1. Ba6Lu2W3O18 (R-3m, No. 166): r²SCAN lattice vibrational free energy at 50 K 56 meV atom⁻¹, lattice vibrational free energy at 100 K 53 meV atom⁻¹, lattice vibrational free energy at 200 K 39 meV atom⁻¹, lattice vibrational free energy at 298 K 17 meV atom⁻¹, lattice vibrational free energy at 600 K -88 meV atom⁻¹, lattice vibrational free energy at 1000 K -285 meV atom⁻¹
2. Pr2Zn6Ge3 (P-62m, No. 189): r²SCAN mean force-constant self-term for Pr 108 N/m, mean force-constant self-term for Zn 79 N/m, mean force-constant self-term for Ge 133 N/m